DFT results

When SrSiTaVO₈ [P3, no. 143] is calculated with LC-ωPBE, the calculated energy band gap is 10.1 eV.